First-principles data

We ran PBEsol on r²SCAN geometries on Cd on Ga's site at the coherent twin boundary on (111) in GaSb [F-43m] (a rotation twin, charge -1) (remark: not checked against measurements) and found that its dopant segregation energy at the site closest to the fault plane, taken from the side of the polar fault with the lower dopant energy, negative values meaning segregation is favored is -0.002 eV.
We ran optB88-vdW//r²SCAN+rVV10 on the reaction RuO4 → RuO4* (in which the surface's Si-N bond parts) at a full inhibitor layer of butylamine (bound by BuNH2 → C4H11N*; 1.7 per nm²), less one molecule per cell, on non-crystalline Si₃N₄ with 4.3 surface NH₂ and 4.3 surface NH per square nanometer (1.16 nm² cell) (remark: not checked against measurements; a lower path may exist; from a constrained structure, not a true saddle; its edge-sharing tetrahedra may be unusually reactive; one patch of a glass that a learned potential made; the adsorbed precursor is ionized, so this holds only at about one per cell; the slab has a lower form) and found that its reaction barrier from the adsorbed state is 2.58 eV.